{"formula": "K₂ZrF₆", "sg": "C2/c", "xc": "DFT-r2SCAN", "strongest infrared line wavenumber [1/cm]": 447, "integrated intensity of the strongest infrared absorption band [km/mol]": 588, "sum of IR intensities [km/mol]": 2294, "maximum polar-mode LO frequency ωLO [1/cm]": 565}
{"formula": "Ba₃BiO", "sg": "Pm3̄m", "xc": "PBEsol + SOC", "SC gap [meV]": 0.023, "λL [nm]": 69, "coherence length ξ [nm]": 3300, "phonon-enhanced Sommerfeld coefficient [mJ/(K² mol of formula units)]": 9.0, "density of states at the Fermi level for both spins [per eV per atom]": 0.55, "plasma frequency [eV]": 3.4}
{"formula": "MnSeO4", "sg": "Cmcm", "xc": "r2SCAN+U", "Mn RMS displacement per axis at 0 K [angstrom]": 0.047, "Se RMS displacement per axis at 0 K [angstrom]": 0.037, "O RMS displacement per axis at 0 K [angstrom]": 0.062}
{"formula": "Ba₃Ga₂N₄", "sg": "Pnna", "case": "at 600 K", "xc": "DFT-r2SCAN", "phonon thermal conductivity (κph) [W/m-K]": 1.3, "isotopically pure lattice thermal conductivity [W/m-K]": 1.3, "phonon thermal conductivity for a grain size of 100 nm [W/m-K]": 1.2, "thermal diffusivity α (lattice only) [mm²/s]": 0.60, "volumetric heat capacity at constant volume [MJ/(m³ K)]": 2.17, "heat-capacity-weighted relative anharmonic linewidth (% of phonon frequency)": 5.5}
{"formula": "chalcopyrite CdSiAs₂", "sg": "I4̄2d", "case": "mobile holes (h⁺)", "xc": "HSE06 + SOC", "absolute Seebeck coefficient S(T = 900 K) at doping level N = 1e+18 cm⁻³ [μV/K]": 638, "absolute Seebeck coefficient S(T = 900 K) at doping level N = 1e+19 cm⁻³ [μV/K]": 442, "absolute Seebeck coefficient S(T = 900 K) at doping level N = 1e+20 cm⁻³ [μV/K]": 265, "absolute Seebeck coefficient S(T = 900 K) at doping level N = 1e+21 cm⁻³ [μV/K]": 126}
{"formula": "Sc₄Hf₃O₁₂", "sg": "P1̄", "xc": "DFT-HSE06", "optical dielectric constant": 4.15, "index of refraction (n)": 2.04, "birefringence": 0.027, "below-bandgap Fresnel reflectance": 0.117, "electronic contribution to the polarizability [Å³ per formula unit]": 27.0}
{"formula": "CuAsO₄", "sg": "C2/m", "xc": "DFT-HSE06", "optical dielectric constant": 5.55, "index of refraction (n)": 2.36, "birefringence": 1.107, "below-bandgap Fresnel reflectance": 0.163, "electronic contribution to the polarizability [Å³ per formula unit]": 9.03}
{"formula": "Ni2FeO4", "sg": "Fd-3m", "xc": "DFT-PBEsol", "current-weighted electron mean free path at 300 K [nm]": 0.90, "current spin polarization (majority spin positive) [%]": -100}
{"formula": "CaCu₂P₂", "sg": "I4/mmm", "xc": "r2SCAN + SOC", "remark": "The undoped crystal's own electrons and holes change the coefficient by 10 μV/K or more up to 10²¹ per cm³ at 300 K, up to 10²¹ at 600 K and up to 10²¹ at 900 K, and the second set's often at heavier doping and lower temperature too. Those values, of which some even have their sign reversed, hang on the overlap, and on giving electrons and holes the same relaxation time. r2SCAN can close a real gap", "Sa (undoped, 300 K) [μV/K]": -8, "Sa (undoped, 600 K) [μV/K]": -9, "Sa (undoped, 900 K) [μV/K]": -9, "undoped thermopower at 300 K with ∇T along c [μV/K]": -13, "undoped thermopower at 600 K with ∇T along c [μV/K]": -36, "undoped thermopower at 900 K with ∇T along c [μV/K]": -51}
{"formula": "La₂PdS₃", "sg": "C2/c", "case": "electron transport", "xc": "r2SCAN + SOC", "largest ratio of power factor to scattering time at 300 K [×10¹⁰ W/(m K² s)]": 3.1, "largest ratio of power factor to scattering time at 600 K [×10¹⁰ W/(m K² s)]": 8.7, "largest ratio of power factor to scattering time at 900 K [×10¹⁰ W/(m K² s)]": 15}
{"formula": "Hg₃TeSe₂", "sg": "Cc", "xc": "HSE06 + SOC", "zero-doping Seebeck coefficient at 300 K in the third most conductive principal direction [μV/K]": -76, "zero-doping Seebeck coefficient at 600 K in the third most conductive principal direction [μV/K]": -67, "zero-doping Seebeck coefficient at 900 K in the third most conductive principal direction [μV/K]": -61}
{"formula": "Ag₂CdGeS₄", "sg": "Pna2₁", "case": "at 300 K", "xc": "DFT-r2SCAN", "50% thermal conductivity accumulation frequency at 100 nm grain size [1/cm]": 22, "90% thermal conductivity accumulation frequency at 100 nm grain size [1/cm]": 89}
{"formula": "ZrRhSb", "sg": "F-43m", "xc": "DFT-r2SCAN", "remark": "signs depend on the cell's orientation", "SHG coefficient d14 [pm/V]": -32.6}
{"formula": "NiCo(TeO₃)₂", "sg": "C2", "case": "at 600 K", "xc": "r2SCAN+U", "median group velocity of heat-carrying phonons along the direction of lowest thermal conductivity [km/s]": 1.5, "median phonon lifetime (heat-carrying modes, minimum-κ direction) [ps]": 3.5}
{"formula": "MgRh₆As₄", "sg": "P6̄m2", "xc": "DFT-r2SCAN", "remark": "without LO-TO splitting", "highest-frequency Γ mode without LO–TO splitting [1/cm]": 284}
{"formula": "TaSi₂", "sg": "I4/mmm", "xc": "DFT-r2SCAN", "Tc using a Morel–Anderson pseudopotential μ* of 0.10 [K]": 0.15, "Tc using a Morel–Anderson pseudopotential μ* of 0.16 [K]": 0.00}